{"formula": "LiYSc2Te4", "sg": "#139", "xc": "r2SCAN+rVV10", "bulk modulus [GPa]": 58}
{"formula": "TiTe4", "sg": "P4/mcc", "xc": "r2SCAN", "bulk modulus [GPa]": 31}
{"formula": "Ca5Zr3F22", "sg": "#18", "xc": "r2SCAN+rVV10", "bulk modulus [GPa]": 96}
{"formula": "spinel CoRh2O4", "xc": "r2SCAN", "bulk modulus [GPa]": 203}
{"formula": "In3Se4", "sg": "#12", "xc": "r2SCAN+rVV10", "bulk modulus [GPa]": 37}
{"formula": "ScPd7Ge2", "sg": "#139", "xc": "r2SCAN", "bulk modulus [GPa]": 158}
{"formula": "K2MgCl4", "sg": "#139", "xc": "r2SCAN+rVV10", "bulk modulus [GPa]": 27}
{"formula": "Ag5Sn2", "sg": "C2/c", "xc": "r2SCAN", "bulk modulus [GPa]": 82}